DFT results

Calculations on orthorhombic Cs2PtP2 (space group #63) with HSE06 hybrid DFT yield a computed Eg of 1.66 eV.

With HSE06 hybrid DFT, we obtain for ZnCl2 (space group P-31m) a computed Eg of 3.79 eV.